DFT results

* Zn2PtO4 (space group Cmmm): DFT (PBEsol) cell volume per atom 11.4 A^3/atom
* CuIn4AlS8 (space group P-42m): r2SCAN+D3(BJ)-ATM cell volume per atom 23.8 A^3/atom